Simulation summary

Crystal & System & Method & Remark & Quadrupole coupling C_Q of ¹⁷O [MHz] & Field-gradient asymmetry η \\
\hline
amorphous InGaZnO$_4$ quenched at 3 K/ps & O atom (bonded to 1 In, 2 Ga and 1 Zn; 3.49 Å from the defect) at interstitial H (charge -1; as a hydroxyl; nearest metals Zn at 2.2 Å, In at 2.6 Å, Ga at 2.6 Å, In at 2.7 Å and In at 2.8 Å) & r2SCAN & such values missed their lab check; a learned potential made the glass; metals trap two of the electrons, and in HSE06 such forms are almost never as stable as charge +1; includes a lasting rearrangement of the glass; the sign means little, as η is near 1 & 3.22 & 0.98 \\